Within GGA-PBEsol, CoCr2SSe3 (P1) is found to have an a-axis lattice constant of 3.400 Å, a length of lattice vector b of 5.983 Å and a cell parameter along the c axis of 6.330 Å.

CoSi (P2_1/c) was studied in r²SCAN, where its a-axis lattice constant equals 4.317 Å, its length of lattice vector b equals 4.336 Å, its cell parameter along the c axis equals 5.139 Å, its crystallographic density Dx equals 6.851 g/cm³, its ⟨dNN⟩ equals 2.281 Å and its lattice angle β of the conventional cell equals 118.7 degrees. As measured, CoSi (cubic, P213) has a density of 6.6 g/cm³.

Within r²SCAN, a Pd dopant on a Cu site (Pd_Cu) in SrYCuSe3 (Cmcm) (16.7% Pd) is found to have an a-axis lattice constant of 4.079 Å, a length of lattice vector b of 13.64 Å, a cell parameter along the c axis of 10.59 Å, a ⟨dNN⟩ (dopant site, 4-fold coordination) of 2.593 Å and a change in cell volume per atom of 0.186 %.

Within r²SCAN, a Zr dopant on a Sc site (Zr_Sc) (8-fold site) in Sc4Pt2PdAg (R-3m) (1 in 16) is found to have an a-axis lattice constant of 4.693 Å, a cell parameter along the c axis of 22.96 Å, a ⟨dNN⟩ (dopant site, 8-fold coordination) of 2.851 Å and a change in cell volume per atom of 0.480 %.

Within r²SCAN, Hf6PtSn (Pm-3) is found to have an a-axis lattice constant of 5.471 Å.

Within r²SCAN, Co3Ag2Cu3 (P3m1) is found to have an a-axis lattice constant of 2.627 Å and a cell parameter along the c axis of 17.23 Å.

Y2BiO2 (I4/mmm) was studied in GGA-PBEsol, where its a-axis lattice constant equals 3.835 Å and its cell parameter along the c axis equals 13.34 Å. Experimentally, Y2BiO2 (I4/mmm) has a = 3.872, c = 13.235 Å (ThCr2Si2 type, polycrystal, nominal O content x = 1.4, reductive, powder XRD Rietveld).

An Al dopant on a Ga site (Al_Ga) in Mg2PdGa3 (P6_3/mmc) (1 in 18) was studied in r²SCAN, where its a-axis lattice constant equals 5.235 Å, its cell parameter along the c axis equals 8.487 Å, its ⟨dNN⟩ (dopant site, 6-fold coordination) equals 2.588 Å and its change in cell volume per atom equals 0.048 %.

Within r²SCAN, an As dopant on a N site (As_N) (next to 3 Mo and 3 V) in V3Mo5N8 (P-3m1) (1 in 16) is found to have an a-axis lattice constant of 5.738 Å, a cell parameter along the c axis of 5.558 Å, a ⟨dNN⟩ (dopant site, 6-fold coordination) of 2.379 Å and a change in cell volume per atom of 4.702 %.

Within r²SCAN, W substituting for Hf in HfMoN2 (P-6m2) (25% W) is found to have an a-axis lattice constant of 3.583 Å, a cell parameter along the c axis of 4.409 Å, a ⟨dNN⟩ (dopant site, 5-fold coordination) of 2.075 Å and a change in cell volume per atom of -1.892 %.

SrMg2Zn2Ge2 (R-3m) was studied in GGA-PBEsol, where its a-axis lattice constant equals 4.445 Å and its cell parameter along the c axis equals 24.91 Å.

Within r²SCAN, SiGe (P1) is found to have an a-axis lattice constant of 3.925 Å, a length of lattice vector b of 6.785 Å and a cell parameter along the c axis of 11.77 Å.